Simulation summary

3-atom Ta cluster on bare β-Si3N4(0001), most stable structure located, not reacted with the substrate by PBEsol (remark: the same calculation in r2SCAN+rVV10 missed its lab check; an atom lies within the surface; the intact adatom is only metastable; rests on an intact structure that is metastable against reacting with the surface; the surface is metastable, as it has a lower form) => E_detach (one atom to an isolated adatom) -0.74 eV
Sn 3-atom cluster supported on TiN(111) with a complete NH layer occupying the next layer of N sites, most stable structure located, not reacted with the substrate by RPBE (remark: the same calculation in r2SCAN+rVV10 missed its lab check; includes a change of depth between the clusters; an idealized termination) => E_detach (one atom to an isolated adatom) 0.81 eV